Calculated properties

* monoclinic ZrO2 in P21/c, N on O's site next to Si on Zr's site, charge +2, spin 1/2, on the O site with 3 Zr at a mean 2.09 Å, about C1 symmetry, nucleus: Si with 4 O at 1.71 to 1.79 Å and 1 N at 1.84 Å, part of the defect, 1.84 Å from the atom with the most spin: DFT-HSE06 Voronoi atomic spin population ρ -0.002 electrons, spin-up minus spin-down s occupation in the atom's PAW sphere -0.003 electrons, site-projected net spin of p character (PAW sphere) -0.005 electrons, d contribution to the site's PAW-sphere spin magnetisation 0.001 electrons
* aminated m-HfO₂(001) surface with bridging NH₂ and bridging OH coverages of 3.8 and 3.8 nm⁻², respectively, surface O atom (bonded to H and 2 Hf; donating an H bond to O; 0.4 Å below the adsorbate-free surface's top heavy atom) beside reacted ClF3 (split into ClF (with no bond to the surface) and 2 × F (on Hf)), surface concentration Γ = 0.95 nm⁻²: r2SCAN on r2SCAN+rVV10 geometries (remark: the surface is metastable, as it has a lower form; other products may be lower) ground-state QTAIM charge of O -1.32 e, QTAIM charge of O in the presence of the core hole, including the hole's charge -0.81 e
* Rh in #225, decohesion at a (111) layer of indium atoms substituting for rhodium, 4.0 In atoms/nm² (1 per 4 primitive surface cells), charge-neutral supercell, cleaved between atomic layers 2.19 Å apart: RPBE on rescaled r2SCAN geometries (remark: the same calculation in r2SCAN missed its lab check; may be of another magnetic state) change in relaxed work of separation per In atom (bulk-to-surface segregation energy, negative if embrittling) -1.09 eV, relative change in relaxed W_sep vs. the pure crystal -18.5 %
* the reaction SiH2I2* → SiH2I* + I* on Si-terminated C54-TiSi2(111) precovered with 15.4 F per nm², 1.36 nm² cell: r2SCAN+rVV10//rev-vdW-DF2 (remark: the same calculation in rev-vdW-DF2 missed its lab check on clean surfaces' barriers; the layer has a lower arrangement that the search missed; the surface itself rearranges; counts from the reactant's rearranged layer; the top may be too high, as its layer is in a higher form than the reactant's; may include a further rebuilding of the surface; it binds differently on the clean surface) transition-state energy relative to that on the clean surface, both referenced to the gas phase 2.31 eV
* W(110), with half a layer of O in threefold hollows (2×1), after adsorbing 3.5 F per nm², reaction HF(g) → F(surface) + 1/2 H2(g), 1.13 nm² cell: RPBE//r2SCAN+rVV10 (remark: r2SCAN+rVV10 missed its lab check) mean differential reaction energy over the range from zero to this coverage -0.63 eV
* a single Al adatom on Ru(0001) under 1.5% of biaxial compression: DFT-PBEsol (remark: the same calculation in r2SCAN+rVV10 missed its lab check on metal adatoms) energy of adsorption from the free atom (negative for stable adsorption) -4.373 eV
* amorphous phase of In-Ga-Zn-O with 1:3:2 cation stoichiometry, Zn atom (bonded to 4 O; 2.67 Å from the defect) at interstitial H (charge +1; as a hydroxyl; nearest metals Ga at 2.4 Å, In at 2.5 Å, In at 2.5 Å, Zn at 2.7 Å and Ga at 2.9 Å): HSE06 on r2SCAN geometries (remark: such values missed their lab check; a learned potential made the glass) C_Q(⁶⁷Zn) 20.5 MHz
* wurtzite GaN, In_Ga-v_N associate, charge +3, atom: N with 3 Ga at 1.92 to 1.97 Å and 1 In at 2.07 Å, 2.1 Å from the defect: DFT-r2SCAN N Bader charge q (ground state) -1.55 e, Δq_Bader(N) relative to the pristine bulk 0.06 e
* an extra N atom in amorphous Mo2C, in one cell, at the highest saddle of the easiest endless path, with nearby atoms Mo 1.95, Mo 1.96, Mo 2.03, Mo 2.17 Å away, without zero-point energy: PBEsol on rescaled r2SCAN geometries (remark: not checked against measurements; for H in metallic glasses such barriers are mostly above the measured ones; a learned potential made the glass) per-atom permeation barrier relative to gaseous N₂ 0.94 eV, energy barrier to diffusion E_diff 2.34 eV
* Cl:Si₀.₅Ge₀.₅(100)-2×1 with one terminal Cl on each of the two atoms of every dimer, recoil ejection of GeCl from the surface, single trajectory, recoil energy 7.903 eV, whole GeCl group kicked along the outward surface normal, 3 Ge–Si bonds to the surface, group's Ge atom 2.09 Å below the topmost atom, 1.22 nm² cell, 0 K: r2SCAN molecular dynamics maximum substrate atom displacement at the moment of GeCl escape 1.40 Å
* α-Al2O3 in R-3c, C on Al's site next to Y on Al's site, charge +2, spin 1/2, about C1 symmetry: r2SCAN on HSE06 geometries total spin population on the Al atoms -0.02 electrons, total spin population on the C atoms 0.00 electrons, total spin population on the O atoms 1.01 electrons, total spin population on the Y atoms 0.00 electrons
* gaseous ZnCpEt, name: (cyclopentadienyl)(ethyl)zinc: binary-encounter-Bethe (BEB) theory on Hartree-Fock orbitals with an ωB97M-V threshold (remark: this method missed its lab check) maximum total electron-impact ionization cross section 18.9 Å²
* quartz (SiO₂) in #154, Mg_Si-S_O associate, charge-state-specific ground-state geometry: DFT-r2SCAN (remark: not checked against measurements) relaxation volume in charge state 0 12.7 Å3, slope of the defect formation energy versus biaxial strain in the (001) plane (tensile positive) for charge state 0 -15 meV/%, minimum ∂E_form/∂ε over orientations, uniaxial tension along [100] with lateral relaxation, charge state 0 -71 meV/%, dE_f/dε for uniaxial stress ∥ [100] (ε > 0 in tension, q = 0, max. over orientations) 34 meV/%
* P-3m1 HfS₂ doped with 3.1×10^20 cm^-3 N on S sites (1.04% substitution), bulk layered material, ordered neutral dopants, lattice constants fixed at pristine r2SCAN+rVV10 values, SOC neglected: r2SCAN on r2SCAN+rVV10 geometries (remark: the same calculation in HSE06 missed its lab check) optical effective mass m*_opt (undoped host, rigid bands, same hole concentration) 0.817 m₀, unscreened Drude plasma frequency of the pure host with equivalent rigid-band hole doping 0.724 eV
* amorphous HfO2 on amorphous In3GaZn2O8, O atom (bonded to 2 Al at 1.78 to 1.82 Å and 1 Zn at 1.88 Å; bonded to the added Al; 1.2 Å into the amorphous HfO2 from the interface) at an O vacancy with 2 Al in place of 2 Hf beside it (charge 0; 1.1 Å into the amorphous HfO2 from the interface) in a stack: r2SCAN ΔSCF on HSE06 geometries (remark: atoms' shifts narrowly missed their lab check; one small model of the interface; includes a wider rearrangement of the stack; atoms move off their sites) ΔEB(O 1s) relative to the same atom in the defect-free system -0.11 eV
* Al(CH₃)₂Cl* dissociation to Al(CH₃)Cl* + CH₃* on Ni-precovered NiAl(110) (Al/Ni termination, 22.4 Ni adatoms nm⁻²), slab area 0.94 × 10⁻¹⁴ cm² per cell: harmonic transition-state theory on optB88-vdW//rev-vdW-DF2 (remark: the same calculation in rev-vdW-DF2 missed its lab check on clean surfaces' barriers; the surface itself rearranges; may be too fast, as any rise to the separated fragments isn't counted) log10 of the reaction probability per gas-surface collision at 300 °C 0.0
* bimolecular gas-phase addition step GeH₄ + RuO₄ → RuO₂(GeH₃O)(OH): PBE0-D3(BJ)//ωB97X-D3(BJ) (remark: not checked against measurements) enthalpy barrier at 298 K with respect to the free reactants on the singlet potential energy surface 14.2 kJ/mol
* aqueous cleavage of the Ge-O bond of GeH2(GeH3)-OH (a cluster model of germanium) by F⁻, associative pathway, 3 additional explicit waters, etchant concentration 1 mol/L: ωB97M-V/SMD//B3LYP-D4 (remark: this method missed its lab check; rough, as its top isn't a saddle) log10 of the pseudo-first-order Eyring rate constant per bond in s⁻¹ at 25 °C and 1 mol/L etchant -1.8, per-bond log_10(k_TST/L mol⁻¹ s⁻¹) at 25 °C in the dilute limit -1.8
* reaction NiCp2(g) → Ni(s) + 5 C2H2(g): rev-vdW-DF2 (remark: this method missed its lab check, putting depositions too far uphill) ZPE-uncorrected reaction energy (electronic energies only) 9.61 eV, reaction free energy ΔG(T = 200 °C, pi = 1 bar for each gas) 5.98 eV, reaction free energy ΔG(T = 300 °C, pi = 1 bar for each gas) 5.31 eV, reaction free energy ΔG(T = 400 °C, pi = 1 bar for each gas) 4.64 eV
* V_C near the interface of SiO₂ on polar 4H-SiC surfaces (interface model 3), 1.2 Å into the 4H-SiC from interface 1, the Si face, (0001), of 4H-SiC against SiO2, at a site bonded to 4 Si, Fermi level at the VBM of 4H-SiC, against graphite: DFT-r2SCAN (remark: one site in one model; not converged with the cell's size; not checked against measurements) ΔEf, charge state -2 9.03 eV
* zinc-blende ZnS in #216, vanadium substitutional on Zn, net spin moment: 2 μB for charge +1, 3 μB for charge 0: DFT-r2SCAN (remark: such values missed their lab check) reorganisation energy λ for q = +1, starting at the q = 0 equilibrium geometry 0.43 eV, dimensionless Huang–Rhys coupling constant S for the defect relaxing in charge state +1 from its charge 0 geometry 18, effective phonon frequency ħΩ for charge state +1 in the +1/0 configuration coordinate diagram 22 meV, reorganisation energy λ for q = 0, starting at the q = +1 equilibrium geometry 0.43 eV, dimensionless Huang–Rhys coupling constant S for the defect relaxing in charge state 0 from its charge +1 geometry 18, effective phonon frequency ħΩ for charge state 0 in the +1/0 configuration coordinate diagram 22 meV
* β-Si₃N₄ in #176, Al_Si-Ti_Si associate, charge 0, spin 1/2, about C1 symmetry, nucleus: Ti with 4 N at 1.83 to 1.89 Å, part of the defect, 4.48 Å from the atom with the most spin: DD-PBE0 on HSE06 geometries (remark: transition-metal guests' couplings missed their lab check) isotropic hyperfine parameter a for ⁴⁷Ti 0.02 MHz, ⁴⁷Ti anisotropic hyperfine coupling b (A∥ = a + 2b) -0.04 MHz
* amorphous Ga2O3, O atom (bonded to 3 Ga; 3.58 Å from the defect) at an O vacancy (charge +2; the missing O was bonded to 3 Ga; nearest metals Ga at 1.7 Å, Ga at 2.1 Å, Ga at 2.8 Å, Ga at 3.1 Å and Ga at 3.6 Å): HSE06 on r2SCAN geometries (remark: such values missed their lab check; a learned potential made the glass; includes a lasting rearrangement of the glass) ¹⁷O quadrupolar coupling constant C_Q 6.06 MHz
* MgAl₂O₄ spinel in #227, point defect Wᵢ: DFT-HSE06 (remark: a lower state may be missing; a charge may not be stable; this method missed its lab check) minimum stable charge state -3 e